First-principles data

Rh adatom (single) on Rh(111), top layer Rh_3Ni in composition was studied in PBEsol (remark: functionals disagree on its spin; the added element's arrangement is assumed), where its nearest-neighbor Ni distance at the lowest-energy site equals 2.32 Å, its perpendicular height over the clean surface's highest atom, in the most favorable site equals 1.60 Å, its Bader charge in the ground-state adsorption site equals -0.04 e and its abs(ms) of the adatom from Hirshfeld partitioning, lowest-energy adsorption site equals 0.44 μ_B.
a single Ir adatom on Ni(111) was studied in RPBE, where its adatom–Ni bond length (shortest) at the lowest-barrier diffusion transition state equals 2.31 Å, its perpendicular height at the transition state for the most favourable hop, referenced to the clean surface's highest atom equals 1.79 Å, its Bader charge at the saddle point for the most favorable hop equals -0.32 e and its magnitude of the Hirshfeld atomic spin population N↑ − N↓ of the adatom at the easiest hop's saddle point equals 1.52 μ_B.
a single Cu adatom on one pseudomorphic layer of Ni grown on Co(0001) was studied in RPBE (remark: the added element's arrangement is assumed), where its adatom–Ni bond length (shortest) at the lowest-barrier diffusion transition state equals 2.36 Å, its perpendicular height at the transition state for the most favourable hop, referenced to the clean surface's highest atom equals 1.93 Å, its Bader charge at the saddle point for the most favorable hop equals 0.04 e and its magnitude of the Hirshfeld atomic spin population N↑ − N↓ of the adatom at the easiest hop's saddle point equals 0.02 μ_B.